Simulation summary

Compound & Space group & Functional & Remark & ω$_{max}$(Γ) [cm-1] \\
\hline
tetragonal RbNa$_{2}$NbO$_{4}$ & I$\bar{4}$2m, #121 & PBEsol & without LO-TO splitting & 798 \\